DFT results

Crystal, Symmetry, Method, Mean atomic volume [Å³ per atom]
Pt3S4TeSe, "Cm, monoclinic", rVV10, 21.2
SrSn2Bi, "P4/mmm, tetragonal", LAK, 32.0